DFT results

Q: What does r²SCAN+rVV10 give for Mo(CO)6 adsorbed on a full inhibitor layer of CF3COOH (bound by CF3COOH → C2O2F3* + ½ H2; 5.6 per nm²) on bare TiN(100) (1.78 nm² cell) (remark: not checked against measurements)?
A: The adsorption energy of the intact molecule, negative when bound is -0.35 eV.

Q: What does r²SCAN+rVV10 give for HfCl4 adsorbed on a full inhibitor layer of aniline (bound by aniline + OH* → C6H6N* + H2O; 4.6 per nm²), less one molecule per cell, on monoclinic HfO2(-111) hydroxylated to 2.3 OH/nm² at terminal sites and 2.3 OH/nm² at bridging sites (surface cell area 1.31 nm²) (remark: not checked against measurements)?
A: The adsorption energy of the intact molecule, negative when bound is -0.68 eV.

Task: estimate the optB88-vdW//r²SCAN+rVV10 result for bis(cyclopentadienyl)ruthenium adsorbed on Cl-covered α-cristobalite SiO2(101) (Cl coverage 4.9 nm⁻²) (surface cell area 1.63 nm²) (remark: not checked against measurements).
Answer: adsorption energy of the intact molecule, negative when bound -0.63 eV